Computed values

formula & case & functional & remark & adsorption energy prior to reaction (negative values indicate binding) [eV] & final-state energy with the by-product desorbed, referenced to the isolated reactants [eV] & overall reaction energy at the most favourable site found (isolated reactants → isolated products) [eV] & reaction energy from isolated reactants to adsorbed products (before desorption) [eV] & gaseous product desorption energy [eV] \\
\hline
α-cristobalite SiO2(101) with a single-silanol surface concentration of 4.9 × 10¹⁴ cm⁻² & reaction O-SiI3* + H2O → O-SiI2(OH)* + HI (co-reactant's ligand exchange; following O-H* + SiI4 → O-SiI3* + HI; the grafted Si is bonded to one O of the surface), simulation cell of area 1.63 nm² & RPBE//r2SCAN+rVV10 & not checked against measurements & -0.39 & -0.38 & -0.51 & -0.37 & -0.01 \\